Calculated properties

Formula	Space group	Case	Theory	Remark	Result
MnSb	-	film, in (10-10) orientation,, about 10 Å thick, with Bi for the outermost Sb	LDA	-	mean density of states in a window of roughly ±0.2 eV centred on E<sub>F</sub> 0.938 states/eV per atom; spin polarisation near the Fermi level -23.14 %; highest spin magnetic moment among all atomic sites 3.015 μB
MoGeSi(100)	#65	9.3 Å film	PBE	-	calculated bandgap 0.00 eV
PtNiAl<sub>2</sub>(100)	#139	6.2 Å film	LDA	-	mean density of states in a window of roughly ±0.2 eV centred on E<sub>F</sub> 0.414 states/eV per atom
CoBr<sub>2</sub>Cl	#63	-	rev-vdW-DF2	-	calculated bandgap 0.65 eV
TlBi(110)	#216	19.4 Å film	r²SCAN+SOC	doubtful: it includes the strain energy of another functional's geometry	specific surface energy 0.24 J m-2
NiPdSi<sub>2</sub>(100)	#31	5.1 Å film	AM05	doubtful: it includes the strain energy of another functional's geometry	specific surface energy 1.81 J m-2
Ti<sub>3</sub>Mo<sub>3</sub>Co<sub>7</sub>	#160	-	PBEsol	-	mean density of states in a window of roughly ±0.4 eV centred on E<sub>F</sub> 1.353 states/eV per atom
marcasite NaO<sub>2</sub>(010)	-	13.9 Å film	revPBE	-	mean density of states in a window of roughly ±0.2 eV centred on E<sub>F</sub> 1.134 states/eV per atom